{"formula": "monoclinic AsS2", "sg": "No. 4", "case": "F replacing S, position 2a, x/a = 0.32, y/b = 0.51, z/c = 0.44", "xc": "r2SCAN+rVV10 with HSE06 band edges", "remark": "further charges may be stable", "(1+/1-) CTL above the VBM [eV]": 1.28, "(1+/1-) CTL below the CBM [eV]": 0.78}